First-principles data

* PbTe2Zn, sheet, biaxial in-plane strain ε = +1%: PET-MAD-S 1.6 (machine-learned potential) lowest optical phonon at the zone centre (negative if imaginary) 22.25 cm⁻¹